First-principles data

We ran RPA@PBEsol on Cu₃Pd (R3̄m) (remark: doubtful: it includes the strain energy of another functional's geometry) and found that its formation energy is -0.02 eV per atom.

We ran rVV10 on CeNI (P4/nmm) and found that its formation energy is -1.79 eV per atom.

When SrHgAsI (R-3m) is calculated with r2SCAN+D3(BJ), the formation energy is -1.14 eV per atom.

When CoSn₂I₆ (C2/m) is calculated with r²SCAN (remark: doubtful: it includes the strain energy of another functional's geometry), the formation energy is -0.57 eV per atom.